crystal & case & method & remark & result \\
\hline
gas-phase reaction Ru(dmpd)2 + Si(NH2)4 → Ru(NHSi(NH2)3)(dmpd) + Hdmpd & second reactant: a molecular model of an amino group; surface modeled: silicon nitride; Hdmpd: 2,4-dimethyl-1,3-pentadiene, dmpd: 2,4-dimethylpentadienyl & ωB97X-D3(BJ) & - & length of the reacting Ru–C bond in the first reactant 2.15 Å; Mayer bond index for the Ru-C bond that reacts in the first reactant 2.79; Hirshfeld charge q_Ru in reactant 1 0.38 e; d(H–N) of the reacting bond in the second reactant 1.01 Å; MBO of the reacting H–N bond in reactant 2 0.95 \\
the gas-phase ligand exchange Ru(CH3)Cp(CO)2 + SiH2Cl2 → RuCpCl(CO)2 + SiH2ClCH3 & - & ωB97X-D3(BJ) & - & length of the reacting Ru–C bond in the first reactant 2.12 Å; Mayer bond index for the Ru-C bond that reacts in the first reactant 0.94; Hirshfeld charge q_Ru in reactant 1 0.33 e; d(Si–Cl) of the reacting bond in the second reactant 2.04 Å; MBO of the reacting Si–Cl bond in reactant 2 1.18; Hirshfeld charge on Si in the second reactant 0.35 e \\
gas-phase protolysis Ru(EtCp)(dmpd) + HCl → Ru(EtCp)Cl + Hdmpd & Hdmpd: 2,4-dimethyl-1,3-pentadiene, dmpd: 2,4-dimethylpentadienyl & ωB97X-D3(BJ) & - & length of the reacting Ru–C bond in the first reactant 2.13 Å; Mayer bond index for the Ru-C bond that reacts in the first reactant 2.96; Hirshfeld charge q_Ru in reactant 1 0.34 e; d(H–Cl) of the reacting bond in the second reactant 1.28 Å; MBO of the reacting H–Cl bond in reactant 2 0.99 \\
product complex of the gas-phase protolysis Ru(EtCp)2 + HI → Ru(EtCp)I + EtCpH & singlet; EtCpH: 1-ethylcyclopentadiene & ωB97X-D3(BJ) & - & Ru–C distance (bond broken in the reaction) 2.12 Å; Mayer bond order of the Ru–C bond broken in the reaction 2.30; H–I distance (bond broken in the reaction) 2.70 Å; Mayer bond order of the H–I bond broken in the reaction 0.00; d(Ru–I) for the bond formed by the reaction 2.69 Å; Ru-I Mayer bond order (bond formed by the reaction) 0.80 \\
the transition state of the gas-phase protolysis Ru(EtCp)(dmpd) + HCl → Ru(EtCp)Cl + Hdmpd & singlet path, step 2 of 2; Hdmpd: 2,4-dimethyl-1,3-pentadiene, dmpd: 2,4-dimethylpentadienyl & ωB97X-D3(BJ) & - & Ru–C distance (bond broken in the reaction) 2.16 Å; Mayer bond order of the Ru–C bond broken in the reaction 2.35; H–Cl distance (bond broken in the reaction) 2.21 Å; Mayer bond order of the H–Cl bond broken in the reaction 0.17; d(Ru–Cl) for the bond formed by the reaction 3.24 Å; Ru-Cl Mayer bond order (bond formed by the reaction) 0.25 \\
transition state of the gas-phase reaction RuCp2 + SiH(NH2)3 → RuHCp + Si(NH2)3(cyclo[CHCHCHCHCH]) & singlet path; second reactant: a molecular model of a hydride on nitride; surface modeled: silicon nitride & ωB97X-D3(BJ) & another of the model's groups binds in the highest saddle, which may lie too low & r_Ru–C (breaking bond) 2.32 Å; Ru–C Mayer BO (bond being broken) 0.34; r_Si–H (breaking bond) 1.73 Å; Si–H Mayer BO (bond being broken) 0.47; length of the developing ruthenium–hydrogen bond 1.65 Å; forming-bond Ru-H Mayer BO 0.48 \\
transition state of the gas-phase reaction Ru(EtCp)(dmpd) + Si(NH2)4 → Ru(NHSi(NH2)3)(EtCp) + Hdmpd & singlet path; second reactant: a molecular model of an amino group; surface modeled: silicon nitride; Hdmpd: 2,4-dimethyl-1,3-pentadiene, dmpd: 2,4-dimethylpentadienyl & ωB97X-D3(BJ) & - & r_Ru–C (breaking bond) 2.11 Å; Ru–C Mayer BO (bond being broken) 1.93; r_H–N (breaking bond) 1.39 Å; H–N Mayer BO (bond being broken) 0.34; length of the developing ruthenium–nitrogen bond 2.09 Å; forming-bond Ru-N Mayer BO 0.52 \\
reactant complex of the gas-phase protolysis Ru(dmpd)2 + HCOOH → Ru(HCOO)(dmpd) + Hdmpd & singlet; Hdmpd: 2,4-dimethyl-1,3-pentadiene, dmpd: 2,4-dimethylpentadienyl & ωB97X-D3(BJ) & - & Ru–C distance (bond broken in the reaction) 2.17 Å; Mayer bond order of the Ru–C bond broken in the reaction 2.79; H–O distance (bond broken in the reaction) 0.99 Å; Mayer bond order of the H–O bond broken in the reaction 0.84; d(Ru–O) for the bond formed by the reaction 3.69 Å; Ru-O Mayer bond order (bond formed by the reaction) 0.00 \\
product complex of the gas-phase reaction Ru(EtCp)2 + Si(NH2)4 → Ru(NHSi(NH2)3)(EtCp) + EtCpH & singlet; second reactant: a molecular model of an amino group; surface modeled: silicon nitride; EtCpH: 1-ethylcyclopentadiene & ωB97X-D3(BJ) & - & Ru–C distance (bond broken in the reaction) 2.16 Å; Mayer bond order of the Ru–C bond broken in the reaction 1.38; H–N distance (bond broken in the reaction) 2.38 Å; Mayer bond order of the H–N bond broken in the reaction 0.02; d(Ru–N) for the bond formed by the reaction 2.12 Å; Ru-N Mayer bond order (bond formed by the reaction) 0.55 \\
gas-phase protolysis Ru(C2H5)Cp(CO)2 + HCl → RuCpCl(CO)2 + C2H6 & - & ωB97X-D3(BJ) & - & length of the reacting Ru–C bond in the first reactant 2.13 Å; Mayer bond index for the Ru-C bond that reacts in the first reactant 0.91; Hirshfeld charge q_Ru in reactant 1 0.33 e; d(H–Cl) of the reacting bond in the second reactant 1.28 Å; MBO of the reacting H–Cl bond in reactant 2 0.99 \\
transition state of the gas-phase reaction Ru(C2H5)Cp(CO)2 + Si(OH)(CH3)(OSiH3)2 → Ru(OSi(CH3)(OSiH3)2)Cp(CO)2 + C2H6 & singlet path; second reactant: a molecular model of a silanol beside a methyl; surface modeled: a low-k organosilicate & ωB97X-D3(BJ) & - & r_Ru–C (breaking bond) 2.37 Å; Ru–C Mayer BO (bond being broken) 0.58; r_H–O (breaking bond) 1.14 Å; H–O Mayer BO (bond being broken) 0.47; length of the developing ruthenium–oxygen bond 2.18 Å; forming-bond Ru-O Mayer BO 0.34 \\
product complex of the gas-phase ligand exchange Ru(C2H5)Cp(CO)2 + AlH3 → RuHCp(CO)2 + AlH2(C2H5) & singlet & ωB97X-D3(BJ) & - & Ru–C distance (bond broken in the reaction) 3.99 Å; Mayer bond order of the Ru–C bond broken in the reaction 0.00; Al–H distance (bond broken in the reaction) 1.94 Å; Mayer bond order of the Al–H bond broken in the reaction 0.20; d(Ru–H) for the bond formed by the reaction 1.61 Å; Ru-H Mayer bond order (bond formed by the reaction) 0.68 \\
gaseous RuMe2⁻ & quartet, anion of: dimethylruthenium & ωB97X-D3(BJ) & a ground state's spin is unsure & Ru–C distance (center to ligand) 2.176 Å; C–Ru–C angle 170 deg \\
the gas-phase ligand exchange Ru(EtCp)2 + Al(CH3)3 → Ru(EtCp)(CH3) + Al(EtCp)(CH3)2 & - & ωB97X-D3(BJ) & - & length of the reacting Ru–C bond in the first reactant 2.16 Å; Mayer bond index for the Ru-C bond that reacts in the first reactant 2.42; Hirshfeld charge q_Ru in reactant 1 0.30 e; d(Al–C) of the reacting bond in the second reactant 1.96 Å; MBO of the reacting Al–C bond in reactant 2 1.05; Hirshfeld charge on Al in the second reactant 0.59 e \\
the product complex of the gas-phase silylation Ru(C2H5)Cp(CO)2 + SiH4 → Ru(C2H5)(SiH3)(CO)2 + CpH & singlet & ωB97X-D3(BJ) & - & Ru–C distance (bond broken in the reaction) 2.17 Å; Mayer bond order of the Ru–C bond broken in the reaction 2.00; H–Si distance (bond broken in the reaction) 5.40 Å; Mayer bond order of the H–Si bond broken in the reaction 0.00; d(Ru–Si) for the bond formed by the reaction 2.40 Å; Ru-Si Mayer bond order (bond formed by the reaction) 0.74 \\
product complex of the gas-phase reaction Ru(C2H5)Cp(CO)2 + SiH(NH2)3 → RuH(C2H5)(CO)2 + Si(NH2)3(cyclo[CHCHCHCHCH]) & singlet; second reactant: a molecular model of a hydride on nitride; surface modeled: silicon nitride & ωB97X-D3(BJ) & - & Ru–C distance (bond broken in the reaction) 3.83 Å; Mayer bond order of the Ru–C bond broken in the reaction 0.00; Si–H distance (bond broken in the reaction) 2.97 Å; Mayer bond order of the Si–H bond broken in the reaction 0.03; d(Ru–H) for the bond formed by the reaction 1.59 Å; Ru-H Mayer bond order (bond formed by the reaction) 0.79 \\
the transition state of the gas-phase reaction Ru(cyclo[CHCHCHCHN])(EtCp) + Si(OH)(NH2)3 → Ru(cyclo[CHCHCHCHN])(OSi(NH2)3) + EtCpH & singlet path; second reactant: a molecular model of a silanol on nitride; surface modeled: silicon nitride; EtCpH: 1-ethylcyclopentadiene & ωB97X-D3(BJ) & another of the model's groups binds in the highest saddle, which may lie too low & r_Ru–C (breaking bond) 2.37 Å; Ru–C Mayer BO (bond being broken) 0.93; r_H–O (breaking bond) 1.21 Å; H–O Mayer BO (bond being broken) 0.41; length of the developing ruthenium–oxygen bond 2.17 Å; forming-bond Ru-O Mayer BO 0.40 \\
the product complex of the gas-phase protolysis RuCp2 + N2H4 → Ru(NH2NH)Cp + CpH & singlet & ωB97X-D3(BJ) & - & Ru–C distance (bond broken in the reaction) 2.13 Å; Mayer bond order of the Ru–C bond broken in the reaction 1.40; H–N distance (bond broken in the reaction) 2.42 Å; Mayer bond order of the H–N bond broken in the reaction 0.00; d(Ru–N) for the bond formed by the reaction 2.05 Å; Ru-N Mayer bond order (bond formed by the reaction) 1.25 \\
reactant complex of the gas-phase protolysis Ru(C2H5)Cp(CO)2 + HCOOH → Ru(C2H5)(HCOO)(CO)2 + CpH & singlet & ωB97X-D3(BJ) & - & Ru–C distance (bond broken in the reaction) 2.24 Å; Mayer bond order of the Ru–C bond broken in the reaction 1.92; H–O distance (bond broken in the reaction) 0.98 Å; Mayer bond order of the H–O bond broken in the reaction 0.90; d(Ru–O) for the bond formed by the reaction 3.59 Å; Ru-O Mayer bond order (bond formed by the reaction) 0.00 \\
an intermediate of the gas-phase ligand exchange Ru(EtCp)2 + Al(CH3)3 → Ru(EtCp)(CH3) + Al(EtCp)(CH3)2 & singlet, with both the old and the new bonds & ωB97X-D3(BJ) & - & Ru–C distance (bond broken in the reaction) 2.27 Å; Mayer bond order of the Ru–C bond broken in the reaction 0.97; Al–C distance (bond broken in the reaction) 2.09 Å; Mayer bond order of the Al–C bond broken in the reaction 0.63; d(Ru–C) for the bond formed by the reaction 2.25 Å; Ru-C Mayer bond order (bond formed by the reaction) 0.51 \\
gas-phase protolysis RuCp2 + HCOOH → Ru(HCOO)Cp + CpH & - & ωB97X-D3(BJ) & - & length of the reacting Ru–C bond in the first reactant 2.17 Å; Mayer bond index for the Ru-C bond that reacts in the first reactant 2.44; Hirshfeld charge q_Ru in reactant 1 0.30 e; d(H–O) of the reacting bond in the second reactant 0.97 Å; MBO of the reacting H–O bond in reactant 2 0.95 \\
the transition state of the gas-phase reaction RuCp2 + Si(NH2)4 → Ru(NHSi(NH2)3)Cp + CpH & singlet path; second reactant: a molecular model of an amino group; surface modeled: silicon nitride & ωB97X-D3(BJ) & another of the model's groups binds in the highest saddle, which may lie too low & r_Ru–C (breaking bond) 2.38 Å; Ru–C Mayer BO (bond being broken) 0.91; r_H–N (breaking bond) 1.40 Å; H–N Mayer BO (bond being broken) 0.29; length of the developing ruthenium–nitrogen bond 2.14 Å; forming-bond Ru-N Mayer BO 0.49 \\
gas-phase reaction RuCp2 + C6H5OH → Ru(OC6H5)Cp + CpH & second reactant: a molecular model of a phenolic hydroxyl; surface modeled: an oxidised carbon mask, or a resist & ωB97X-D3(BJ) & - & length of the reacting Ru–C bond in the first reactant 2.17 Å; Mayer bond index for the Ru-C bond that reacts in the first reactant 2.44; Hirshfeld charge q_Ru in reactant 1 0.30 e; d(H–O) of the reacting bond in the second reactant 0.96 Å; MBO of the reacting H–O bond in reactant 2 0.96 \\
intermediate of the gas-phase reaction Ru(C2H5)Cp(CO)2 + B(OH)(OSiH3)2 → Ru(OB(OSiH3)2)Cp(CO)2 + C2H6 & singlet, whose only reacting bonds are the old Ru-C and the new H-C; second reactant: a molecular model of boron's hydroxyl; surface modeled: silica & ωB97X-D3(BJ) & - & Ru–C distance (bond broken in the reaction) 2.56 Å; Mayer bond order of the Ru–C bond broken in the reaction 0.34; H–O distance (bond broken in the reaction) 2.04 Å; Mayer bond order of the H–O bond broken in the reaction 0.05; d(Ru–O) for the bond formed by the reaction 3.00 Å; Ru-O Mayer bond order (bond formed by the reaction) 0.03 \\